Calculated properties

When thermal ALD of HfSi on Si-terminated HfSi(210) (axes b < c < a) from HfCpCl3, then Si2H6 (doses: 10 Pa for 2 s then 100 Pa for 10 s, with 5 s purges) is calculated with a mean-field microkinetic model on RPBE//rev-vdW-DF2 (worse than guessing on published processes) (remark: this model missed its lab check; the model has no sink for the precursor's carbon, so any that stays limits growth; no growth of HfSi, with solid C favoured; that may be false, as this functional puts deposition too far uphill), the net Hf gain per ALD cycle at a substrate temperature of 400 °C is 0.00 atoms/nm² and the net Si gain per ALD cycle at a substrate temperature of 400 °C is 0.00 atoms/nm².